DFT results

a parallel bilayer of CdCl2 on GaSe in AbbA CaB stacking, sites lettered from the bottom, anions in capitals, strained to a common lattice by optB86b-vdW (remark: not checked against measurements) → valence band maximum relative to the vacuum above -5.892 eV, conduction band minimum relative to the vacuum above -4.250 eV
H loss from cyclo[CH(CH2CH3)CH2CH2CH2CH2]* to the surface, giving cyclo[C(CH2CH3)CH2CH2CH2CH2]* + H*, on Ir(100) by harmonic transition-state theory on optB88-vdW//rev-vdW-DF2 (remark: the same calculation in rev-vdW-DF2 missed its lab check on barriers) → log10 of the forward rate constant in s⁻¹ (200 °C) 5.6, log10 of the forward rate constant in s⁻¹ (300 °C) 6.9, log10 of the forward rate constant in s⁻¹ (400 °C) 7.7, log10 of the backward rate constant in s⁻¹ (300 °C, per site at unit coverages) 6.0, log10 of the reaction probability per collision from the gas (300 °C) -0.8
a free-standing (101) film of 6 cation layers cut from anatase (I41/amd) TiO2, 2×1 cell, bare, doped with 1 La for Ti and 1 F for O per 39 Å² cell, dopants in the middle layers by r2SCAN+rVV10 (remark: not checked against measurements) → shortest distance from La to F 2.32 Å, mean change in the bond vectors far from the dopants 0.04 Å
6-fold site of α-AlF3(01-12), reaction Al* + 3 F* + 2 CO(g) → Al vacancy + AlF3(CO)2(g) at a top Al atom (originally bonded to 6 F), surface unit cell of 1.92 nm² by rev-vdW-DF2//r2SCAN+rVV10 (remark: not checked against measurements) → overall reaction energy per atom removed 3.83 eV
amorphous oxide with a metal composition of In:Ga:Zn = 1:4:1, Ga atom (bonded to 4 O; 2.82 Å from the defect) at an O vacancy holding one H (charge +1; as H on metal; the missing O was bonded to 1 In, 2 Ga and 1 Zn; nearest metals Ga at 1.8 Å, In at 2.3 Å, Ga at 2.8 Å, Zn at 2.9 Å and Zn at 3.2 Å) by LAK on r2SCAN geometries (remark: such values missed their lab check; a learned potential made the glass) → quadrupole coupling C_Q of ⁷¹Ga 16.4 MHz
bixbyite Y2O3, substitutional Ca impurity at the Y site, Y sublattice position coordinated by 6 O atoms, mean separation 2.28 Å, total spin magnetization 1 μB (charge state 0), 0 μB (charge state -1) by HISS (remark: the same atoms are lower as another defect; such values missed their lab check) → vertical emission energy if radiative (electron capture at charge 0) 3.81 eV
gas-phase reaction GeF(hmds) + e⁻ → GeF + hmds⁻, hmds: bis(trimethylsilyl)amido by PBE0-D3(BJ)//ωB97X-D3(BJ) (remark: not checked against measurements) → thermochemical threshold energy at 0 K 1.51 eV
amorphous Ga-Zn mixed oxide with a molar Ga-to-Zn ratio of 5:1, Ga atom (bonded to 5 O; 2.77 Å from the defect) at interstitial H (charge -1; as H on metal; nearest metals Ga at 1.6 Å, Ga at 1.7 Å, Ga at 2.8 Å, Ga at 3.0 Å and Ga at 3.1 Å) by HSE06 on r2SCAN geometries (remark: such values missed their lab check; a learned potential made the glass; usually not the lowest form at this charge) → quadrupole coupling C_Q of ⁷¹Ga -11.2 MHz
chlorinated α-Al2O3(0001), with 5.1 terminal Cl and 5.1 bridging OH per nm², reaction O-H* + Ta(NMe2)5 → O-Ta(NMe2)4* + HNMe2 (first ligand exchange), 1.37 nm² cell by r2SCAN+rVV10 (remark: other bonds change too) → zero-point correction to the reaction energy (from the separated reactants to the separated products) 0.03 eV
BiSbTe3 (#10), substitutional Au impurity at the Sb site, ordered phase of the alloy by r2SCAN+rVV10 → Bader charge of the Au atom (defect charge -2) -0.26 e
tetragonal (P42/nmc) Hf0.5Zr0.5O2 with Mg on 6.25% of the cation sites and Nb on 12.5% of the cation sites, stress-free, one quasi-random Hf13Zr13Nb4Mg2O64 cell by LDA (remark: not checked against measurements; the tetragonal cell is distorted, and is tetragonal only on average) → mean optical permittivity 5.50
single interstitial Bi atom in a-MoN, relaxed from the largest voids, site-averaged by r2SCAN (remark: a learned potential made the glass) → Bader charge of Bi (at the easiest hop's saddle) 0.43 e, Bader volume of Bi (at the easiest hop's saddle) 22.5 Å³, magnetic moment of Bi (at the easiest hop's saddle) 0 μB, distance from Bi to its nearest atom (at the easiest hop's saddle) 2.44 Å
a Si dangling bond (backed by two Si and one O) near the interface of Al2O3 on Si(001), 0.6 Å into the Si from interface 1, the upper (001) face of Si against Al2O3, total charge 0, reaction: Si-H → bare Si + H on a nearby anion by RPBE (remark: one path at one site in one model; the products have a lower arrangement; the same calculation in HSE06 missed its lab check) → reverse barrier 0.24 eV, reaction energy (final less initial state) 1.53 eV
the reaction (CH3)2NNH2* → N(CH3)2* + NH2* on Rh(111) precovered with 3.0 PF3 per nm², 1.01 nm² cell by rev-vdW-DF2 (remark: this method missed its lab check on clean surfaces' barriers; the layer rearranges into a higher form than its reference, and a lower one may exist) → activation barrier from the adsorbed reactant 0.71 eV, energy of the transition state less that on the clean surface, both relative to the gas 0.00 eV
Co (P63/mmc), cleavage through a sheet of Au on Co sites in the (0001) plane, 4.78 Au per nm² or 1 per 4 primitive cells of the plane, neutral cell, cut between atomic planes 1.98 Å apart by PBEsol → traction (at a rigid opening of 0.25 Å) 26.3 GPa, traction (at a rigid opening of 0.45 Å) 32.0 GPa, traction (at a rigid opening of 0.51 Å) 32.3 GPa, traction (at a rigid opening of 0.65 Å) 31.2 GPa, traction (at a rigid opening of 0.9 Å) 26.3 GPa, traction (at a rigid opening of 1.4 Å) 15.1 GPa
Re (P63/mmc), F trapped at a vacancy, F next to 3 Re by r2SCAN (remark: rough, from a coarse k-mesh) → relaxation volume 0.0 Å³
gas-phase dissociative ionization e⁻ + CoFCl(tmeda) → CoCl(tmeda)⁺ + F + 2 e⁻, tmeda: tetramethylethylenediamine by r2SCAN-D4//ωB97X-D3(BJ) (remark: not checked against measurements) → thermochemical threshold energy at 0 K 10.58 eV
the reaction Si2H6* → 2 SiH3* on Ni/Si-terminated NiSi(111) precovered with 2.6 PF3 per nm², 1.16 nm² cell by harmonic transition-state theory on rev-vdW-DF2 (remark: this method missed its lab check on clean surfaces' barriers; the surface itself rearranges; the layer rearranges into a higher form than its reference, and a lower one may exist; any barrier to entering the layer is left out) → log10 of the reaction probability per collision from the gas (300 °C, if the layer doesn't block it) -6.6
Al3Pd2 (#164), free-standing 1.9 nm thick (10-10) film, 16 atomic layers, Al-terminated on both sides, T = 300 K, transport along [0001] by PBEsol on rescaled r2SCAN geometries (remark: not checked against measurements) → ballistic conductance per width 8.56 G₀/nm, ballistic conductance per cross-sectional area 0.350 ×10¹⁵ S/m², ratio to the bulk's ballistic conductance per area 0.760, ratio to the bulk's conductivity (at the same constant relaxation time) 0.688
adsorbate-free InAs(001)-β2(2×4), reaction Zn(C2H5)2(g) → ZnC2H5* + C2H5* (dissociative adsorption) at the two atoms of one dimer (bare As and bare As), at a top dimer, A_cell = 2.96 nm² by RPBE//r2SCAN+rVV10 (remark: not checked against measurements) → adsorption energy before reaction (negative if bound) 0.34 eV, reaction energy (from the separated reactants to the product) -0.23 eV
V at an Ti site in a-Ti35Al15N50, arithmetic mean over sites by PBEsol on r2SCAN geometries (remark: not checked against measurements; a learned potential made the glass; sites were chosen for an easy hop of the host's atom) → barrier to hop into a neighbouring Ti vacancy 1.03 eV
Sn in place of Si at the (113) twin boundary in C54-phase TiSi2, solute coverage 1.4 nm⁻², axes a < b < c by PBEsol + Landauer transport (remark: the same calculation in r2SCAN missed its lab check on pure metals' clean boundaries; may not be converged) → specific resistance added to the clean boundary's 0.1 fΩ m², specific resistance 1.76 fΩ m², mean electron reflection probability 51.4 %, Landauer conductance per area 0.2919 ×10¹⁵ S/m²
short-circuited TiN(111)/Hf0.5Zr0.5O2(001)/TiN(111) capacitor with a polar Pca2_1 film and Ti-terminated electrodes, 8 cation planes thick, ordered alloy, rock-salt TiN strained to fit the film, abrupt single-domain model, polarization counted from cubic fluorite, with 1/2 H added for each outermost cation at its top interface, polarized toward the top interface, at the interface that the polarization points away from by r2SCAN+rVV10 (remark: not checked against measurements) → areal density of contacts from the film's O to the electrode's Ti 22.7 per nm², shortest length of contacts from the film's O to the electrode's Ti 2.07 Å, mean length of contacts from the film's O to the electrode's Ti 2.15 Å, areal density of contacts from the film's Zr to the electrode's Ti 13.9 per nm², shortest length of contacts from the film's Zr to the electrode's Ti 2.93 Å, mean length of contacts from the film's Zr to the electrode's Ti 3.48 Å
aqueous conversion of [Ce(C2H4NO2)3(H2O)3] (tricapped trigonal prismatic, doublet, ligand bound by 3 amine N and 3 carboxyl O) to [Ce(C2H4NO2)3(H2O)] (capped trigonal prismatic, doublet, ligand bound by 3 amine N and 3 carboxyl O), balanced by liquid water; ligand, in any protonation state: glycinate by LC-ωPBE-D3(BJ)/SMD//B3LYP-D4 with no outer waters (remark: not checked against measurements) → standard Gibbs energy change at 25 °C -4.6 kJ/mol
Si0.5Ge0.5(100)-(2×1), with one Cl on each dimer atom, etch step Cl(g) → Cl (on its neighbour Si), with none of the surface's bonds parted (the first reaction of Cl• near the Ge-Si back bond of (*Si)2(*SiCl)GeCl), near the site: one Si atom starts bonded to Si at 2.35, Ge at 2.38, Ge at 2.40, Ge at 2.40 Å, 1.22 nm² cell by r2SCAN+rVV10 (remark: its electronic state is in doubt; one random arrangement of the alloy; the etchant has already bound at the start; the saddle may be that of another motion) → zero-point correction to the activation barrier (from the start of the path) -0.01 eV
monoclinic ZrO2, substitutional Ag impurity at the Zr site, net spin moment: 1 μB for charge -2, 0 μB for charge -3 by HSE06 (remark: such energies were too low in their lab check) → vertical emission energy if radiative (electron capture at charge -2) 1.26 eV, vertical photoionization energy (electron release from charge -3) 3.63 eV
SiGe (F-43m) with Cd on 3.12% of the Ge sites (7.3×10²⁰ cm⁻³), ordered alloy, periodic array of neutral dopants, at the undoped r2SCAN lattice, no spin-orbit coupling by TASK on r2SCAN geometries (remark: not checked against measurements) → Fermi level below the valence band edge (undoped host with as many holes in rigid bands) 0.501 eV, density of states at the Fermi level (undoped host with as many holes in rigid bands) 5e+21 per eV per cm³
amorphous oxide with a metal composition of In:Ga:Zn = 1:3:6, interstitial H (charge +1) by r2SCAN (remark: not checked against measurements; a learned potential made the glass; with the core hole its sign may differ; some sites aren't minima in HSE06; some sites include a lasting rearrangement of the glass) → scatter (1σ) of the initial-state O 1s binding-energy shift (among 31 sites, each averaged over the O other than a hydroxyl's within 4 Å of the defect, relative to the same atoms without it) 0.08 eV
wurtzite ZnO (P63mc), Fe migration by the interstitial mechanism, path: the lowest for long-range travel within one plane, charge +2 by r2SCAN (remark: not checked against measurements) → migration barrier 0.30 eV
gas-phase ion-pair formation e⁻ + Pt(CO)3(PMe3) → Pt(CO)2(PMe3)⁻ + CO⁺ + e⁻ by B2GP-PLYP-D3(BJ)//ωB97X-D3(BJ) (remark: not checked against measurements) → thermochemical threshold energy at 0 K 14.32 eV
HfC (#225), dissolved In, rich limits from the elemental reference phases or the onset of spontaneous vacancy formation, neglecting secondary compound phases by RPBE on r2SCAN geometries (remark: the same calculation in r2SCAN missed its lab check) → equilibrium activation energy of diffusion by C vacancies, from its most stable site (Hf-rich) 3.44 eV, equilibrium activation energy of diffusion by C vacancies, from its most stable site (C-rich) 6.80 eV
diffusion of the pair of substitutional Sn and a vacancy on Al sites along the (211) twin boundary in θ-CuAl2 by RPBE (remark: not checked against measurements; a lower path may exist) → migration barrier (along [01-1]) 1.06 eV, migration barrier (in the plane, perpendicular to [01-1]) 1.06 eV, migration barrier in the easiest direction minus the bulk's 0.32 eV, migration barrier in the easiest direction minus the bulk's, plus the segregation energy -0.35 eV